r2SCAN+rVV10 on rev-vdW-DF2 geometries predicts that an ordered monolayer of the carboxylic acid C7H5F9O2 (R-COOH → RCOO* + ½ H2, R = 1H,1H,2H,2H-perfluorohexyl) on bare W(110) (3.54 molecules per nm², 1 per cell) (remark: not checked against measurements) has a work function of the bare surface of 5.02 eV. DD-PBE0 on HSE06 geometries gives Ta on Zr's site next to interstitial H in monoclinic ZrO2 (P21/c) (charge +1, spin 1/2, about C1 symmetry, nucleus: Zr with 7 O at 2.05 to 2.28 Å, 3.43 Å from the atom with the most spin) (remark: this charge is never the stable one) a Voronoi atomic spin population ρ of 0.006 electrons. RPBE//r2SCAN+rVV10 gives the etch step *GeF2 + *O + HF(g) + H2O(g) → *GeF2-F + *O-H + H2O(g) (HF splitting its H-F bond over GeF2 and O, with H2O as the proton's relay) on rutile GeO2(110) fluorinated to 5.6 terminal F and 5.6 bridging F per nm² (at a site with one Ge that starts bonded to O at 1.84, O at 1.84, O at 1.86, O at 1.86, F at 1.92 and F at 1.92 Å, 1.07 nm² cell) (remark: not checked against measurements; other bonds change too; sensitive to the slab's thickness; the products lie above the transition state; the saddle covers only part of the step) a forward barrier from the adsorbed state of 0.92 eV, an E(TS) − E(separated reactants) of 0.57 eV and a max(E_later − E_earlier) over all pairs of states on the reaction pathway, desorption included of 2.47 eV. CCSD(T)//ωB97X-D3(BJ) predicts that the gas-phase insertion SiH(CH3)3 + SiHCl → CH3SiH(CH3)SiHClCH3 (remark: the same calculation in ωB97M-V missed its lab check on activation energies) has an enthalpy barrier at 298 K with respect to the free reactants on the singlet potential energy surface of 73.5 kJ mol⁻¹. DFT (r2SCAN) predicts that Fe_i in amorphous HfO2 (charge +2, mean over cells' lowest sites) (remark: a learned potential made the glass) has a Bader effective charge of Fe, positive for electron loss of 1.39 e and a total magnetic moment of 4 μB. r2SCAN on HSE06 geometries predicts that Ga on Al's site next to interstitial H in theta-Al2O3 (C2/m) (charge 0, spin 1/2, on the Al site with 4 O at a mean 1.77 Å, about C1 symmetry, nucleus: O with 1 Ga at 1.83 Å and 2 Al at 1.83 to 1.86 Å, 2.24 Å from the atom with the most spin) (remark: this charge is never the stable one; in a test radical the isotropic part was over 25% off the all-electron value) has an isotropic ¹⁷O hyperfine constant A_iso of -52.5 MHz and an electron–nuclear dipolar coupling constant T for ¹⁷O (A∥ = A_iso + 2T) of -9.19 MHz. r2SCAN on HSE06 geometries predicts that a pair made of a S atom occupying a C lattice site and a Ti atom occupying a Si lattice site (S_C–Ti_Si) in 4H-carborundum (4H polytype, charge +1, spin 1/2, on the quasi-cubic site of C and the quasi-cubic site of Si, about Cs symmetry, nucleus: C with 3 Si at 1.83 to 1.84 Å and 1 Ti at 2.04 Å, 2.04 Å from the atom with the most spin, mean of 2 alike) (remark: not fully relaxed) has a Voronoi atomic spin population ρ of 0.028 electrons. LAK on r2SCAN geometries predicts that an O atom (bonded to 3 Ga; 2.70 Å from the defect) (the lower in coupling of 2 such) at interstitial H (charge -1; as H on metal; nearest metals Ga at 1.6 Å, Ga at 2.0 Å, Ga at 2.7 Å, Ga at 2.9 Å and Ga at 2.9 Å) in amorphous Ga2O3 (remark: such values missed their lab check; a learned potential made the glass; usually not the lowest form at this charge) has a C_Q (e²qQ/h) of ¹⁷O of 4.98 MHz. DD-r2SCAN gives a pair made of a N atom occupying an O lattice site and a Sc atom occupying a Mg lattice site (N_O–Sc_Mg) in MgO (magnesia) (No. 225) (in its lowest form at each charge) (remark: the supercell may bias an open shell's anisotropy; not checked against measurements) a (dE_f/dε_∥)_min over orientations, (001) biaxial strain, tension positive, q = +1, E_F = E_VBM of -127 meV/%, a maximum dE_f/dε over defect orientations for biaxial tensile strain in the (001) plane, q = +1, E_F at the VBM of -112 meV/%, a strain sensitivity of the defect formation energy under [110] uniaxial tensile stress, signed minimum over orientations (q = +1, Fermi level at VBM) of -88 meV/% and a maximum strain derivative of the defect formation energy over orientations, uniaxial tension along [110], charge state +1, Fermi level at the VBM of -17 meV/%. rev-vdW-DF2 predicts that an adsorbed In3 cluster on an α-cristobalite SiO2(101) slab with areal densities of 2.4 nm⁻² for OSi(CH3)3 and 2.4 nm⁻² for OH (unreacted with the surface) (remark: the same calculation in r2SCAN+rVV10 missed its lab check; may include a change of the surface itself; an atom lies within the surface; the flat form isn't level) has an energy of the non-flat (heaped or upright) geometry referenced to the flat-lying geometry of -0.26 eV. TASK gives a missing nitrogen atom with 2 added hydrogen atoms near the Si(001)/Si3N4 interface (3.7 Å into the amorphous Si3N4 from interface 1) (remark: one site in one model; one charge is only metastable; the glass itself may hold the carrier; the passivant doesn't stay bonded at the defect; the defect moves or rebonds away from this site; the same calculation in HSE06 missed its lab check) a +3/+1 CTL with respect to the VBM of Si of -0.84 eV. r2SCAN+rVV10 predicts that an O vacancy near the interface of orthorhombic HfO2(100) on amorphous SiO2 (5.0 Å into the amorphous SiO2 from interface 1, total charge 0, reaction: Si-Si + H2O → Si-OH + H-Si) (remark: one path at one site in one model; may include a change elsewhere in the stack; the products have a lower arrangement; the start differs between HSE06 and r2SCAN; not checked against measurements) has a ΔE_rxn of -1.28 eV. RPBE predicts that interstitial O at the asymmetric 52.2° grain boundary (3 -4 0)/(2 -11 10) (Σ75) in CsCl-type NiAl (site ranked 73 of 141 from the most stable by a learned potential, 0.81 solute atoms per nm²) (remark: not checked against measurements; counted from an added atom in the bulk, though it's lower there on a host's site; it moved off that site as it relaxed; may depend on the cell's size) has a segregation energy from an interstitial site in bulk NiAl (negative if bound) of -1.37 eV. ωB97M-V/C-PCM//B3LYP-D4 predicts that the wet-etch step in which H3PO4 in water breaks the Ga-As bond of the GaAs cluster model Ga(OH)2(H2O)-AsH2 (6 further explicit waters, etchant at 1 mol/L, a path on which the metal first binds the new group) (remark: this method missed its lab check; in ωB97M-V/SMD it lies below a neighboring minimum, so is no barrier from that side; the vibrations don't confirm a saddle; includes the metal's uptake of water; the metal may hold too few waters) has a ΔG(separated reactants → Ga-As cleavage TS3) at 25 °C of 9.2 kJ mol⁻¹. DD-PBE0 on HSE06 geometries predicts that Mg on In's site next to Si on In's site in bixbyite In2O3 (Ia-3) (charge +1, spin 1/2, on the In site with 6 O at a mean 2.18 Å and the In site with 6 O at a mean 2.19 Å, about C1 symmetry, nucleus: In with 6 O at 2.13 to 2.23 Å, 4.76 Å from the atom with the most spin) (remark: a lower, rearranged state exists; the isotropic part lacks core polarization) has a ¹¹⁵In isotropic hyperfine constant of -14.7 MHz and an axial component of the ¹¹⁵In hyperfine tensor, (A∥ − a_iso)/2 of 1.27 MHz. PBEsol on HSE06 geometries predicts that a pair made of a Sc atom occupying a Hf lattice site and a Ta atom occupying a Hf lattice site (Sc_Hf–Ta_Hf) in ordered Hf0.5Zr0.5O2 (No. 7) (polar orthorhombic phase, Hf and Zr in alternate (001) planes, charge +1, spin 1/2, about C1 symmetry, nucleus: Ta with 7 O at 1.92 to 2.24 Å, part of the defect, 4.35 Å from the atom with the most spin) (remark: transition-metal guests' couplings missed their lab check; the isotropic part lacks core polarization) has a dipolar hyperfine coupling constant of ¹⁸¹Ta (T in A∥ = a_iso + 2T) of 1.06 MHz.